| compound | space group | system | functional | remark | result | lab value |
|---|---|---|---|---|---|---|
| W2NbCN2 | Cm | Cm order with 44% unlike pairs | r²SCAN | - | density of states within about 0.4 eV of the Fermi energy 0.359 states/eV per atom; energy relative to the ordered Pm structure -1.734 meV atom⁻¹ | - |
| BaSrZr2O6 | Imm2 | -3% biaxial strain in the (010) plane | GGA-PBEsol | - | calculated VBM–CBM gap 3.57 eV | - |
| tetragonal OV | I4/mmm | applied [110]–[001] shear of +1.8% | LDA | - | magnetic moment 0.00 μB/atom | - |
| wurtzite TeZn | - | biaxial ε_∥ = -1.5%, (0001) plane | PBE+D3(BJ) | - | E_strained − E_unstrained 5.261 meV atom⁻¹; mean in-plane stress σ_∥ (positive = tensile) -1.648 GPa | - |
| Hf4MoN5 | R-3m | - | GGA-PBE | - | crystal density 12.85 g cm⁻³; mean nearest-neighbour (NN) spacing 2.236 angstrom; unit-cell edge length a 3.200 angstrom; unit-cell parameter c 38.47 angstrom; average Hf-site bond length (6 nearest neighbors) 2.254 angstrom | - |
| BaCuSeF | P4/nmm | - | WC | - | mean atomic volume 19.6 Å³ per atom | - |
| AlB3N4 | P-6m2 | - | PBE+D3(BJ) | - | mean atomic volume 10.4 Å³ per atom | - |
| AlC₃V₄ MAX phase | - | biaxial ε_∥ = +3%, (0001) plane | GGA-PBE | - | strain along the (0001) plane normal -1.804 % | - |
| monoclinic ordered Hf₀.₂₅Zr₀.₅Ti₀.₂₅N | P2/m | - | LDA | doubtful: it includes the strain energy of another functional's geometry | energy relative to the ordered Cmmm structure -16.49 meV atom⁻¹ | - |
| α-N₄Si₃ | P31c | - | LDA | - | electron band mass 0.69 m_e | N4Si3 (amorphous): electron mass = 0.5 m_e (film, approximate value) |
| monoclinic Si₄TaTi | P2₁/m | ordered, space group P21/m, 33% unlike pairs | PET-OMat-S (machine-learned potential) | - | mean atomic volume 14.7 Å³ per atom | - |
| rhombohedral GeHgO₃ | R32 | at 3 GPa | GGA-PBEsol | - | dilatation ΔV/V -1.739 % | - |